In<sub>3</sub>O<sub>8</sub>Sc<sub>4</sub>Tl (Pm, No. 6) was studied in r²SCAN, where its energy of formation equals -2.5 eV per atom.